Calculated properties

formula	system	functional	remark	result
thermal ALD of CuAl on Al/Cu-terminated η2-CuAl(001) (axes b < c < a) from Cu(acac)2, then Al(C2H5)3	doses: 10 Pa for 2 s then 100 Pa for 10 s, with 5 s purges, acac: acetylacetonate	a mean-field microkinetic model on optB88-vdW//rev-vdW-DF2 (worse than guessing on published processes)	this model missed its lab check; growth from the precursor alone may be false; the precursor already loosens a ligand as it lands; the model has no sink for the precursor's carbon, so any that stays limits growth; saturation is unsure, as dense layers rebuild the surface; no growth of CuAl, with solid C favoured; that may be false, as this functional puts deposition too far uphill; the co-reactant alone keeps depositing its own metal	net Al growth per cycle (300 °C) 0.00 atoms/nm²; net Cu growth per cycle (300 °C) 0.00 atoms/nm²; net Al growth per cycle (400 °C) 0.00 atoms/nm²; net Cu growth per cycle (400 °C) 0.012 atoms/nm²
thermal ALD of CuAl2 on Al/Cu-terminated θ-CuAl2(101) from Cu(hfac)(cod), then AlH(CH3)2	doses: 10 Pa for 2 s then 100 Pa for 10 s, with 5 s purges, cod: 1,5-cyclooctadiene, hfac: hexafluoroacetylacetonate	a mean-field microkinetic model on optB88-vdW//rev-vdW-DF2 (worse than guessing on published processes)	this model missed its lab check; the precursor already loosens a ligand as it lands; the model has no sink for the precursor's carbon, so any that stays limits growth; saturation is unsure, as dense layers rebuild the surface; no growth of CuAl2, with solid AlF3 favoured; that may be false, as this functional puts deposition too far uphill; the co-reactant alone keeps depositing its own metal	net Al growth per cycle (100 °C) 0.00 atoms/nm²; net Cu growth per cycle (100 °C) 0.00 atoms/nm²
thermal ALD of ZrAl3 on Al-terminated D023-ZrAl3(110) from ZrCpCl3, then Al(N(CH3)2)3, then H2	doses: 10 Pa for 2 s then 100 Pa for 10 s then 100 Pa for 10 s, with 5 s purges	a mean-field microkinetic model on optB88-vdW//rev-vdW-DF2 (worse than guessing on published processes)	this model missed its lab check; the model has no sink for the precursor's carbon, so any that stays limits growth; saturation is unsure, as dense layers rebuild the surface; no growth of ZrAl3, with solid AlN favoured; that may be false, as this functional puts deposition too far uphill; the co-reactant alone keeps depositing its own metal; the cycles swing, perhaps falsely, and their mean is taken	net Al growth per cycle (400 °C) 0.13 atoms/nm²; net Zr growth per cycle (400 °C) 0.043 atoms/nm²
thermal atomic layer deposition of Ni₂Al₃ from NiCl₂ followed by AlH(CH₃)₂ on the Al-terminated Ni₂Al₃(10-11) surface	doses: 10 Pa for 2 s then 100 Pa for 10 s, with 5 s purges	a mean-field microkinetic model on RPBE//rev-vdW-DF2 (worse than guessing on published processes)	this model missed its lab check; growth may be false or begin too cold, as the functionals may put it too far downhill; growth from the precursor alone may be false; the cycles deposit an excess of the co-reactant's metal, off the film's composition; the amount may depend on the film's assumed reach; the co-reactant alone keeps depositing its own metal	net Al growth per cycle (100 °C) 1300 atoms/nm²; net Ni growth per cycle (100 °C) 17 atoms/nm²
thermal ALD of CoAl on Al/Co-terminated CoAl(110) from Co(iPr-amd)2, then Al(C2H5)3	doses: 10 Pa for 2 s then 100 Pa for 10 s, with 5 s purges, iPr-amd: N,N'-diisopropylacetamidinate	a mean-field microkinetic model on rev-vdW-DF2 (worse than guessing on published processes)	this model missed its lab check; the precursor already loosens a ligand as it lands; the model has no sink for the precursor's carbon, so any that stays limits growth; the cycles deposit an excess of the co-reactant's metal, with solid C favoured; the co-reactant alone keeps depositing its own metal; not yet steady	net Al growth per cycle (300 °C) 2.0 atoms/nm²
thermally driven ALD of NiAl on (100)-oriented, Al-terminated NiAl with Ni(CH₂CHCH₂)₂ pulsed first, Al(N(CH₃)₂)3 second and H₂ third	doses: 10 Pa for 2 s then 100 Pa for 10 s then 100 Pa for 10 s, with 5 s purges	a mean-field microkinetic model on optB88-vdW//rev-vdW-DF2 (worse than guessing on published processes)	this model missed its lab check; growth from the precursor alone may be false; the model has no sink for the precursor's carbon, so any that stays limits growth; no growth of NiAl, with solid C favoured; that may be false, as this functional puts deposition too far uphill	net Al growth per cycle (100 °C) 0.00 atoms/nm²; net Ni growth per cycle (100 °C) 0.00 atoms/nm²; net Al growth per cycle (200 °C) 0.00 atoms/nm²; net Ni growth per cycle (200 °C) 0.00 atoms/nm²; net Al growth per cycle (300 °C) 0.00 atoms/nm²; net Ni growth per cycle (300 °C) 0.00 atoms/nm²